| Compound | System | Theory | Remark | Core-level Ru 3d5/2 binding-energy shift (relative to the substrate's own line) [eV] | Initial-state part of the Ru 3d5/2 shift (relative to the substrate's own line) [eV] | Final-state (screening) part of the Ru 3d5/2 shift (relative to the substrate's own line) [eV] |
|---|---|---|---|---|---|---|
| bare RuAl(110) | surface Ru atom (bonded to 6 Al and 4 Ru, and to C and Co of the adsorbate; level with the adsorbate-free surface's top heavy atom) beside intact adsorbed dicobalt hexacarbonyl tert-butylacetylene, coverage 1.00 per nm² | r2SCAN ΔSCF on r2SCAN+rVV10 geometries | its lab check passed, but had no case like this; partly dissociated, with a bond stretched by over 18%; at best metastable, as a reacted form is lower | 0.30 | 0.26 | 0.04 |